Calculated properties

Calculations on SrAlVO5 (space group C2/c) with r²SCAN yield a cell length a of 6.778 Å, a lattice constant b of 9.062 Å and a unit-cell edge length c of 6.845 Å.
Calculations on a vanadium-on-Zr substitution in SrLa2ZrO6 (space group R3) (site fraction 1/4) with HSE yield a cell length a of 5.975 Å, a unit-cell edge length c of 15.16 Å, a mean dopant–neighbour distance over the 6 closest atoms of 1.982 Å and a relative change in volume per atom of -2.219 %.